Simulation summary

compound & case & functional & remark & initial-state O 1s binding-energy shift (relative to its element's mean in the defect-free film) [eV] & initial-state O 1s binding-energy shift (relative to the same atom without the defect) [eV] \\
\hline
InGaZnO4 in the amorphous phase & O atom (bonded to 1 Ga and 3 Zn; 2.87 Å from the defect) at an O vacancy (charge 0; the missing O was bonded to 3 In and 1 Ga; nearest metals Ga at 1.4 Å, In at 1.9 Å, In at 2.2 Å, In at 2.6 Å and Ga at 3.4 Å) & DFT (r2SCAN) & not checked against measurements; a learned potential made the glass; with the core hole its sign may differ & 0.26 & -0.19 \\